{"compound": "Sc2GeTe", "space_group": "P63/mmc", "system": "+3.6% uniaxial strain along [11-20], other dimensions held", "method": "HSE06", "computed VBM–CBM gap [eV]": 0.00}
{"compound": "Hf2GeS4Se2", "space_group": "Cm", "system": "-1% uniaxial strain along [010]", "method": "HSE06+D3(BJ)", "computed VBM–CBM gap [eV]": 0.83}
{"compound": "2H-ScCuO2", "space_group": "P63/mmc", "system": "+1% uniaxial strain along [0001]", "method": "DD-r2SCANH", "computed VBM–CBM gap [eV]": 4.10, "experiment": "unstrained ScCuO2 (phase not stated): optical gap 3.3 eV"}
{"compound": "monoclinic ordered AuIn₀.₅Al₀.₅SSe", "space_group": "C2", "method": "OFR2", "computed VBM–CBM gap [eV]": 1.63}
{"compound": "tetragonal Rb₂CdGeS₄", "space_group": "I-4", "method": "DD-RSH-CAM", "computed VBM–CBM gap [eV]": 4.18}
{"compound": "AlGaN2", "space_group": "P-4m2", "system": "3 + 3 superlattice", "method": "evGW0@r2SCAN", "computed VBM–CBM gap [eV]": 4.42}
{"compound": "monoclinic YFeOSe₂", "space_group": "C2/m", "method": "HISS", "remark": "doubtful: the cell isn't fully relaxed", "computed VBM–CBM gap [eV]": 0.00}
{"compound": "tetragonal beryllium sulfate", "space_group": "I-4", "method": "PBE0@PBE", "computed VBM–CBM gap [eV]": 9.80}
{"compound": "trigonal Sn₂SiGe₃", "space_group": "P3m1", "method": "r2SCAN+rVV10", "computed VBM–CBM gap [eV]": 0.00}
{"compound": "trigonal CaAg₂Se₂", "space_group": "P-3m1", "method": "r2SCAN50", "computed VBM–CBM gap [eV]": 3.99}
{"compound": "BeHgZn3S3Te2", "space_group": "Cm", "method": "HSE06", "computed VBM–CBM gap [eV]": 1.32}
{"compound": "orthorhombic Y₂InSi", "space_group": "Amm2", "method": "r2SCAN+rVV10", "computed VBM–CBM gap [eV]": 0.00}
{"compound": "trigonal Ba₃TiSn₂O₉", "space_group": "P-3m1", "method": "HSE06", "computed VBM–CBM gap [eV]": 4.34}
{"compound": "rhombohedral CaIn₂As₂", "space_group": "R-3m", "method": "r²SCAN", "computed VBM–CBM gap [eV]": 0.21}
{"compound": "tetragonal ordered PbS₀.₂Se₀.₈", "space_group": "I4/mmm", "method": "HSE06", "computed VBM–CBM gap [eV]": 0.75}
{"compound": "fluorite calcium fluoride", "system": "-2.25% uniaxial strain along [111]", "method": "evGW0@r2SCAN", "computed VBM–CBM gap [eV]": 11.30, "experiment": "unstrained CaF2 (fluorite, Fm-3m): band gap 12.0 eV"}
{"compound": "monoclinic ZrTiPSe₂", "space_group": "P2/m", "method": "HSE12s", "computed VBM–CBM gap [eV]": 0.00}
{"compound": "hexagonal ordered WSe₁.₅Te₀.₅", "space_group": "P-6m2", "method": "TPSSh", "computed VBM–CBM gap [eV]": 1.13}
{"compound": "Z-phase TaCrN", "system": "-0.75% biaxial strain in the (001) plane", "method": "HSE06", "computed VBM–CBM gap [eV]": 0.00}
{"compound": "monoclinic ZrSnSe₂Te₂", "space_group": "Pm", "method": "HSE06+D3(BJ)", "computed VBM–CBM gap [eV]": 0.00}
{"compound": "trigonal YAgSe₂", "space_group": "P3m1", "method": "HSE06", "computed VBM–CBM gap [eV]": 2.66}
{"compound": "tetragonal SrGe₂Bi", "space_group": "P4/mmm", "method": "PBEsol", "computed VBM–CBM gap [eV]": 0.00}
{"compound": "CuBi2CrO6", "space_group": "C2/m", "method": "HSE06", "remark": "doubtful", "computed VBM–CBM gap [eV]": 1.09}
{"compound": "orthorhombic WMoRu₃Ir₃", "space_group": "Amm2", "method": "r²SCAN", "computed VBM–CBM gap [eV]": 0.00}
{"compound": "monoclinic CuAl₃", "space_group": "P2₁/m", "method": "HSE06", "computed VBM–CBM gap [eV]": 0.00}
{"compound": "orthorhombic strontium hexafluorozirconate", "space_group": "Cmme", "system": "on the lattice of BaZrF6", "method": "PBEsol", "computed VBM–CBM gap [eV]": 6.37}
{"compound": "trigonal ordered Hg₀.₂₅Zn₀.₇₅S₀.₂₅Te₀.₇₅", "space_group": "P3m1", "system": "+2.4% biaxial strain in the (10-10) plane", "method": "HSE06", "computed VBM–CBM gap [eV]": 0.35}
{"compound": "tetragonal CuIn₂PS₂", "space_group": "I-4m2", "method": "B1WC", "computed VBM–CBM gap [eV]": 0.81}
{"compound": "monoclinic BaLaAuTe₃", "space_group": "P2₁/m", "method": "PBEsol", "computed VBM–CBM gap [eV]": 0.41}
{"compound": "orthorhombic ordered Mg₀.₂₅Hg₀.₇₅O", "space_group": "Cmmm", "method": "r2SCAN+D3(BJ)", "computed VBM–CBM gap [eV]": 0.00}
{"compound": "tetragonal CdNbPt₂", "space_group": "P4/mmm", "method": "vdW-DF-C09", "computed VBM–CBM gap [eV]": 0.00}
{"compound": "rhombohedral ordered In₀.₈Ga₀.₂P₀.₄As₀.₆", "space_group": "R3m", "method": "HISS", "computed VBM–CBM gap [eV]": 0.96}